Simulation summary

## GeS<sub>2</sub> (space group No. 137), 2D sheet, 4 monolayers
PBE+D3(BJ) results
effective mass of electrons: 0.23 m₀

## chalcopyrite AgGaTe<sub>2</sub> (110) surface, 4.5 Å thick film
PBEsol results
electron affinity (EA): 3.78 eV

## Mg<sub>3</sub>P<sub>2</sub> (11-20) surface (space group No. 164), 8.3 Å thick film
PBEsol results
surface formation energy: 0.94 J m⁻²

## Ge2BiSb3Te8 (space group Pm), neutral Cu interstitial, 28-atom cell, from the pure elements
MS2 results
remark: doubtful: it includes the strain energy of another functional's geometry
defect formation energy: 0.44 eV

## face-centered cubic Au (111) surface, 4.7 Å thick film
PW91 results
remark: doubtful
electronic density of states near the Fermi level (within about 0.2 eV): 0.305 states/eV per atom

## Fe<sub>2</sub>SbAsS<sub>2</sub> (010) surface (space group No. 7), 17.4 Å thick film
LDA results
remark: doubtful
electron affinity (EA): 4.70 eV

## α-quartz SiO<sub>2</sub> (0001) surface, 5.5 Å thick film
PBEsol results
valence band maximum below the vacuum level: 8.25 eV
measured: SiO2 (amorphous): ionisation energy 9.4 eV

## VMoCo<sub>2</sub>Ni<sub>2</sub> (space group No. 5)
WC results
remark: doubtful: it includes the strain energy of another functional's geometry
mixing enthalpy with respect to C2/m VMoNi<sub>4</sub> and C2/m VMoCo<sub>4</sub>: 4.714 meV per atom

## Si<sub>3</sub>GeO<sub>8</sub> (space group No. 5), Ge<sub>Si</sub><sup>0</sup> defect (site 1 of 2), 24-atom cell, chemical potentials of the pure elements
r2SCAN results
remark: doubtful
defect formation energy: 3.88 eV

## TiMnZnPb (110) surface (space group No. 25), 7.1 Å thick film
PBEsol results
remark: doubtful
⟨d<sub>NN</sub>⟩: 2.681 Å
slab thickness between the outermost nuclei: 5.595 Å
smallest interatomic separation: 2.571 Å

## InGa2N3 (space group Cm)
PBEsol+D3(BJ) results
mean atomic volume: 12.6 Å³/atom

## ThAl2Pt (space group Cmcm)
MACE-MPA-0 (machine-learned potential) results
G<sub>VRH</sub>: 40.20 GPa
Young's modulus (Voigt–Reuss–Hill average): 107.5 GPa
maximum zone-centre phonon frequency ω<sub>max</sub> of the modelled cell: 285.3 cm-1
ν<sub>H</sub>: 0.338
aggregate compressional wave velocity V<sub>P</sub>: 4.075 km/s
transverse wave speed c<sub>T</sub> in a polycrystalline solid: 2.017 km/s